Computed values

Calculations on BaMg4Zn4 (P42/nmc) with DFT (r2SCAN) yield a bare intraband plasma frequency ħω_p of 4.04 eV, a lowest principal unscreened plasma frequency of 3.48 eV, a lowest-energy plasmon of 10.47 eV, a plasmonic figure of merit −ε′/ε″ at 633 nm of 0.52, an absorptance averaged over the solar spectrum in the opaque limit of 29 % and a visible light transmittance of a 10 nm film of 22 %.
With DFT (r2SCAN), we obtain for Mg8Ag2In (Imm2) a bare intraband plasma frequency ħω_p of 5.52 eV, a lowest principal unscreened plasma frequency of 5.05 eV, a lowest-energy plasmon of 10.70 eV, a plasmonic figure of merit −ε′/ε″ at 633 nm of 1.3, an absorptance averaged over the solar spectrum in the opaque limit of 21 % and a visible light transmittance of a 10 nm film of 18 %.
Calculations on Ba3ZrRu2O9 (P63/mmc) with DFT (r2SCAN) yield a bare intraband plasma frequency ħω_p of 0.97 eV, a lowest principal unscreened plasma frequency of 0.60 eV, a lowest-energy plasmon of 2.38 eV, a width Δ(ħω) of the transparency band above the plasmon of 0.00 eV, an absorptance averaged over the solar spectrum in the opaque limit of 79 % and a visible light transmittance of a 10 nm film of 82 %.
With DFT (r2SCAN), we obtain for Nb2Se (C2/m) a bare intraband plasma frequency ħω_p of 2.45 eV, a lowest principal unscreened plasma frequency of 2.14 eV, a lowest-energy plasmon of 21.85 eV, an absorptance averaged over the solar spectrum in the opaque limit of 43 %, a visible light transmittance of a 10 nm film of 22 % and a bandwidth of hyperbolic dispersion of 0.00 eV.
Calculations on AgTe2 (Pnnm) with r2SCAN+rVV10 yield a bare intraband plasma frequency ħω_p of 4.41 eV, a lowest principal unscreened plasma frequency of 3.92 eV, a lowest-energy plasmon of 13.99 eV, an absorptance averaged over the solar spectrum in the opaque limit of 54 %, a visible light transmittance of a 10 nm film of 40 % and a bandwidth of hyperbolic dispersion of 0.00 eV.
Calculations on Mg2AuGe (P4/mmm) with DFT (r2SCAN) yield a bare intraband plasma frequency ħω_p of 8.91 eV, a lowest-energy plasmon of 14.11 eV, a plasmonic figure of merit −ε′/ε″ at 633 nm of 2.5, an absorptance averaged over the solar spectrum in the opaque limit of 18 %, a visible light transmittance of a 10 nm film of 33 % and a bandwidth of hyperbolic dispersion of 0.00 eV.
With DFT (r2SCAN), we obtain for BaPdCu5P2 (P4/mmm) a bare intraband plasma frequency ħω_p of 3.67 eV, a lowest principal unscreened plasma frequency of 2.26 eV, a lowest-energy plasmon of 12.64 eV, an absorptance averaged over the solar spectrum in the opaque limit of 50 %, a visible light transmittance of a 10 nm film of 33 % and a bandwidth of hyperbolic dispersion of 0.00 eV.
Calculations on CaLaIrCu (Amm2) with DFT (r2SCAN) yield a bare intraband plasma frequency ħω_p of 3.52 eV, a lowest principal unscreened plasma frequency of 2.50 eV, a lowest-energy plasmon of 9.31 eV, an absorptance averaged over the solar spectrum in the opaque limit of 48 %, a visible light transmittance of a 10 nm film of 31 % and a bandwidth of hyperbolic dispersion of 0.00 eV.
With DFT (r2SCAN), we obtain for Fe5Ni2Ir (I4/mmm) a bare intraband plasma frequency ħω_p of 5.35 eV, a lowest principal unscreened plasma frequency of 5.22 eV, a lowest-energy plasmon of 14.19 eV, a plasmonic figure of merit −ε′/ε″ at 633 nm of 0.10, an absorptance averaged over the solar spectrum in the opaque limit of 37 % and a visible light transmittance of a 10 nm film of 22 %.
Calculations on TiNbFe2 (P4/mmm) with DFT (r2SCAN) yield a bare intraband plasma frequency ħω_p of 5.33 eV, a lowest principal unscreened plasma frequency of 5.26 eV, a lowest-energy plasmon of 15.56 eV, an absorptance averaged over the solar spectrum in the opaque limit of 42 %, a visible light transmittance of a 10 nm film of 21 % and a bandwidth of hyperbolic dispersion of 0.00 eV.
Calculations on Sr2Au6Ge3 (P-62m) with DFT (r2SCAN) yield a bare intraband plasma frequency ħω_p of 3.84 eV, a lowest principal unscreened plasma frequency of 3.15 eV, a lowest-energy plasmon of 12.07 eV, a plasmonic figure of merit −ε′/ε″ at 633 nm of 0.32, an absorptance averaged over the solar spectrum in the opaque limit of 40 % and a visible light transmittance of a 10 nm film of 31 %.
Calculations on HfZr3Cu2 (P4mm) with DFT (r2SCAN) yield a bare intraband plasma frequency ħω_p of 3.56 eV, a lowest principal unscreened plasma frequency of 3.00 eV, a lowest-energy plasmon of 15.77 eV, a plasmonic figure of merit −ε′/ε″ at 633 nm of 0.01, an absorptance averaged over the solar spectrum in the opaque limit of 40 % and a visible light transmittance of a 10 nm film of 20 %.
With DFT (r2SCAN), we obtain for PtAsSe (P213) a bare intraband plasma frequency ħω_p of 3.98 eV, a lowest-energy plasmon of 20.56 eV, an absorptance averaged over the solar spectrum in the opaque limit of 51 %, a visible light transmittance of a 10 nm film of 31 % and an avg. Im ε_inter for λ from 800 to 2500 nm of 23.
With DFT (r2SCAN), we obtain for Y3Au2Ga9 (Immm) a bare intraband plasma frequency ħω_p of 4.26 eV, a lowest principal unscreened plasma frequency of 3.37 eV, a lowest-energy plasmon of 14.10 eV, an absorptance averaged over the solar spectrum in the opaque limit of 38 %, a visible light transmittance of a 10 nm film of 15 % and a bandwidth of hyperbolic dispersion of 0.00 eV.
Calculations on Ba6Ga2NF (Fm-3m) with r2SCAN+rVV10 yield a bare intraband plasma frequency ħω_p of 2.29 eV, a lowest-energy plasmon of 6.67 eV, an absorptance averaged over the solar spectrum in the opaque limit of 58 %, a visible light transmittance of a 10 nm film of 44 % and an avg. Im ε_inter for λ from 800 to 2500 nm of 12.
Calculations on YTiIr (P4/nmm) with DFT (r2SCAN) yield a bare intraband plasma frequency ħω_p of 3.32 eV, a lowest principal unscreened plasma frequency of 3.02 eV, a lowest-energy plasmon of 12.45 eV, a plasmonic figure of merit −ε′/ε″ at 633 nm of 0.15, an absorptance averaged over the solar spectrum in the opaque limit of 51 % and a visible light transmittance of a 10 nm film of 44 %.
Calculations on Ti2Co6C (Fm-3m) with DFT (r2SCAN) yield a bare intraband plasma frequency ħω_p of 2.22 eV, a lowest-energy plasmon of 10.66 eV, an absorptance averaged over the solar spectrum in the opaque limit of 39 %, a visible light transmittance of a 10 nm film of 8 % and an avg. Im ε_inter for λ from 800 to 2500 nm of 32.
With DFT (r2SCAN), we obtain for NiAuSb2 (P-3m1) a bare intraband plasma frequency ħω_p of 5.97 eV, a lowest principal unscreened plasma frequency of 5.03 eV, a lowest-energy plasmon of 15.43 eV, a plasmonic figure of merit −ε′/ε″ at 633 nm of 0.48, an absorptance averaged over the solar spectrum in the opaque limit of 32 % and a visible light transmittance of a 10 nm film of 20 %.
Calculations on Zr5Si2Sb (I4/mcm) with DFT (r2SCAN) yield a bare intraband plasma frequency ħω_p of 2.45 eV, a lowest principal unscreened plasma frequency of 2.31 eV, a lowest-energy plasmon of 17.43 eV, an absorptance averaged over the solar spectrum in the opaque limit of 49 %, a visible light transmittance of a 10 nm film of 28 % and a bandwidth of hyperbolic dispersion of 0.00 eV.
Calculations on BaPt2In2 (I4/mmm) with DFT (r2SCAN) yield a bare intraband plasma frequency ħω_p of 5.34 eV, a lowest principal unscreened plasma frequency of 4.57 eV, a lowest-energy plasmon of 11.11 eV, a plasmonic figure of merit −ε′/ε″ at 633 nm of 0.68, an absorptance averaged over the solar spectrum in the opaque limit of 37 % and a visible light transmittance of a 10 nm film of 42 %.
Calculations on Ni7GaGe2 (I4/mmm) with DFT (r2SCAN) yield a bare intraband plasma frequency ħω_p of 3.57 eV, a lowest principal unscreened plasma frequency of 3.35 eV, a lowest-energy plasmon of 16.51 eV, a plasmonic figure of merit −ε′/ε″ at 633 nm of 0.53, an absorptance averaged over the solar spectrum in the opaque limit of 36 % and a visible light transmittance of a 10 nm film of 30 %.
With DFT (r2SCAN), we obtain for Pd6BiSb (Pmma) a bare intraband plasma frequency ħω_p of 3.80 eV, a lowest principal unscreened plasma frequency of 3.31 eV, a lowest-energy plasmon of 19.30 eV, a plasmonic figure of merit −ε′/ε″ at 633 nm of 0.29, an absorptance averaged over the solar spectrum in the opaque limit of 37 % and a visible light transmittance of a 10 nm film of 26 %.
Calculations on Y4SbTe3 (Cmmm) with r2SCAN+rVV10 yield a bare intraband plasma frequency ħω_p of 4.55 eV, a lowest principal unscreened plasma frequency of 4.35 eV, a lowest-energy plasmon of 1.74 eV, a width Δ(ħω) of the transparency band above the plasmon of 0.00 eV, an absorptance averaged over the solar spectrum in the opaque limit of 51 % and a visible light transmittance of a 10 nm film of 69 %.
Calculations on Y5CuPb3 (P63/mcm) with DFT (r2SCAN) yield a bare intraband plasma frequency ħω_p of 2.19 eV, a lowest principal unscreened plasma frequency of 1.64 eV, a lowest-energy plasmon of 13.37 eV, an absorptance averaged over the solar spectrum in the opaque limit of 50 %, a visible light transmittance of a 10 nm film of 27 % and a bandwidth of hyperbolic dispersion of 0.00 eV.
Calculations on Pd2IrS2 (Ibam) with DFT (r2SCAN) yield a bare intraband plasma frequency ħω_p of 3.18 eV, a lowest principal unscreened plasma frequency of 3.13 eV, a lowest-energy plasmon of 20.59 eV, an absorptance averaged over the solar spectrum in the opaque limit of 48 %, a visible light transmittance of a 10 nm film of 22 % and a bandwidth of hyperbolic dispersion of 0.00 eV.
With DFT (r2SCAN), we obtain for IrPt3Zn4 (P4/mmm) a bare intraband plasma frequency ħω_p of 6.78 eV, a lowest principal unscreened plasma frequency of 6.71 eV, a lowest-energy plasmon of 16.79 eV, a plasmonic figure of merit −ε′/ε″ at 633 nm of 0.53, an absorptance averaged over the solar spectrum in the opaque limit of 33 % and a visible light transmittance of a 10 nm film of 32 %.
Calculations on TaNbGe (Pnma) with DFT (r2SCAN) yield a bare intraband plasma frequency ħω_p of 3.23 eV, a lowest principal unscreened plasma frequency of 2.70 eV, a lowest-energy plasmon of 20.18 eV, an absorptance averaged over the solar spectrum in the opaque limit of 43 %, a visible light transmittance of a 10 nm film of 20 % and a bandwidth of hyperbolic dispersion of 0.00 eV.
Calculations on CaNiZn (C2/m) with DFT (r2SCAN) yield a bare intraband plasma frequency ħω_p of 4.58 eV, a lowest principal unscreened plasma frequency of 3.06 eV, a lowest-energy plasmon of 11.26 eV, a plasmonic figure of merit −ε′/ε″ at 633 nm of 0.46, an absorptance averaged over the solar spectrum in the opaque limit of 38 % and a visible light transmittance of a 10 nm film of 37 %.
Calculations on Pd4Ga (Fdd2) with DFT (r2SCAN) yield a bare intraband plasma frequency ħω_p of 3.94 eV, a plasmonic figure of merit −ε′/ε″ at 633 nm of 0.31, an absorptance averaged over the solar spectrum in the opaque limit of 36 %, a visible light transmittance of a 10 nm film of 22 %, a bandwidth of hyperbolic dispersion of 0.00 eV and an avg. Im ε_inter for λ from 800 to 2500 nm of 46.
Calculations on BaAuGa2 (Cmcm) with DFT (r2SCAN) yield a bare intraband plasma frequency ħω_p of 4.28 eV, a lowest principal unscreened plasma frequency of 3.38 eV, a lowest-energy plasmon of 11.13 eV, a plasmonic figure of merit −ε′/ε″ at 633 nm of 0.12, an absorptance averaged over the solar spectrum in the opaque limit of 44 % and a visible light transmittance of a 10 nm film of 30 %.
Calculations on MgHfCoPt (F-43m) with DFT (r2SCAN) yield a bare intraband plasma frequency ħω_p of 4.05 eV, a lowest-energy plasmon of 14.21 eV, an absorptance averaged over the solar spectrum in the opaque limit of 48 %, a visible light transmittance of a 10 nm film of 24 % and an avg. Im ε_inter for λ from 800 to 2500 nm of 21.
With r2SCAN+rVV10, we obtain for La4AuSeS2 (P2/m) a bare intraband plasma frequency ħω_p of 2.76 eV, a lowest principal unscreened plasma frequency of 2.44 eV, a lowest-energy plasmon of 11.74 eV, a plasmonic figure of merit −ε′/ε″ at 633 nm of 0.77, an absorptance averaged over the solar spectrum in the opaque limit of 51 % and a visible light transmittance of a 10 nm film of 69 %.